Calculations on Im-3m Ta(110) on P41212 SiO2(100) with r2SCAN+rVV10 with HSE06 band edges (remark: this method failed a lab check: a barrier's change between two metals on one substrate) yield an n-SBH of 2.75 eV and a p-SBH of 4.81 eV.